DFT results

formula	space group	system	functional	remark	magnetic moment per atom [μB/atom]
Mn2CrIr2CuGa2	P-4m2	-	PBEsol	doubtful	0.59
FeZn12	Im-3	-	mBEEF	-	0.20
MnPt2Co3	C2/m	+1.5% [010] uniaxial strain	PBEsol	-	1.40
Rb2VBr5	I4mm	-1.6% [001] uniaxial strain	mBEEF	-	0.25
Ta5Mn4Co	P4/mmm	-	WC	-	0.14
C12H36Br2P4Tc	I-42m	under 1 GPa pressure	rev-vdW-DF2	-	0.02
Fe2Co5Ni	I4/mmm	-2% [001] uniaxial strain	HSE06	doubtful: the cells may be in different spin or electronic states, so their differences needn't come from the stated change	2.02
Pd2CrTe4	C2/m	spins up-up-down-down	LDA	-	0.00